Computed values

According to r2SCAN + SOC, the cobalt iron selenide Co₂FeSe₄ (C2/m, No. 12) has a magnetocrystalline anisotropy constant of 0.22 MJ/m³ and a magnetocrystalline anisotropy energy of 0.17 meV per magnetic atom. At the r²SCAN level, HfRuRhSn intermetallic (I4̄m2, No. 119) shows an energy above hull (E_hull) of 40 meV atom⁻¹, a cohesive energy of 6.06 eV atom⁻¹, a density of states at the Fermi level of 0.26 per eV per atom, an unrenormalized Sommerfeld coefficient γ0 of 2.40 mJ/(mol K²), a ρ_calc of 12.54 g cm⁻³ and a formation energy with SOC of -0.722 eV atom⁻¹. At the r2SCAN+rVV10 level, the 193Ir Mössbauer parameters of La₂Ir intermetallic (P3̄m1, No. 164) shows an Ir quadrupole splitting of -0.33 mm/s, a main component Vzz of the EFG tensor at Ir of -2.16 ×10²¹ V/m² and an electric field gradient asymmetry η at the iridium nucleus of 0.00. At the r²SCAN level, Sc₂O₃ on a WS₂ monolayer substrate (remark: a learned potential made the glass; this method failed its lab check) shows a density of the insulating layer of 3.718 g cm⁻³ and an insulator ε∞ of 4.258. According to r2SCAN+rVV10, the 197Au Mössbauer parameters of RbAuSe₂S (C2/c, No. 15) has an Au quadrupole splitting of -5.20 mm/s, a main component Vzz of the EFG tensor at Au of -49.0 ×10²¹ V/m² and an electric field gradient asymmetry η at the gold nucleus of 0.04. At the r²SCAN level, BaPdPtAl5 (Imm2) shows a main component Vzz of the EFG tensor at Pt of -2.70 ×10²¹ V/m² and an electric field gradient asymmetry η at the platinum nucleus of 0.95. At the r2SCAN + SOC level, CrCoNiRh intermetallic (Pmmm, No. 47) shows a Rh orbital moment for magnetization along the c axis of 0.047 Bohr magnetons. At the r2SCAN + SOC level, MgNb₂Co₂ intermetallic (P4/mbm, No. 127) shows a Nb orbital moment for magnetization along the c axis of 0.006 Bohr magnetons. According to r²SCAN, CeYPt₂ intermetallic (Amm2, No. 38) has an average net Bader charge per Ce atom of 1.50 e, an average net Bader charge per Y atom of 1.75 e and an average net Bader charge per Pt atom of -1.62 e. According to r2SCAN + SOC, SrCaMnTe3 (Cmcm) has a manganese orbital moment m_orb for the [1 −0.01 0] spin direction of 0.037 Bohr magnetons and a manganese orbital moment m_orb for the [0.06 1 0] spin direction of 0.032 Bohr magnetons. At the r²SCAN level, SrSO₄ (P6₄22, No. 181) (temperature: 600 K) shows a lattice contribution to the thermal conductivity of 1.7 W m⁻¹ K⁻¹, a lattice thermal conductivity κl in the absence of isotopic disorder of 1.7 W m⁻¹ K⁻¹, a lattice thermal conductivity at a grain size of 100 nm of 1.5 W m⁻¹ K⁻¹, a thermal diffusivity α (lattice only) of 0.78 mm²/s and an anharmonic phonon linewidth as a percentage of phonon frequency (weighted by heat capacity) of 4.1. According to r²SCAN, Mn₃Pd₃Pt₂ intermetallic (Cmmm, No. 65) has a main component Vzz of the EFG tensor at Pt of 9.72 ×10²¹ V/m² and an electric field gradient asymmetry η at the platinum nucleus of 0.69.